{"compound": "Zr3Sc2Ge4(110) slab", "space_group": "P41212", "method": "r2SCAN", "specific surface energy [J/m^2]": 1.44}